Simulation summary

amorphous InGaZnO4 (cooled at 270 K/ps), O atom (of a hydroxyl; neighbours Zn at 1.95 Å (which has 4 O), Zn at 2.11 Å (5 O), In at 2.35 Å (5 O); H at 0.972 Å; 0.97 Å from the defect) at interstitial H (charge -1; as a hydroxyl; nearest metals Zn at 2.4 Å, Zn at 2.5 Å, In at 2.7 Å, In at 2.8 Å and Ga at 3.2 Å); r²SCAN (remark: such values missed their lab check; a learned potential made the glass; metals trap two of the electrons, and in HSE06 such forms are almost never as stable as charge +1); ¹⁷O quadrupole coupling C_Q (eQV_zz/h) -5.83 MHz; electric field gradient asymmetry parameter 0.30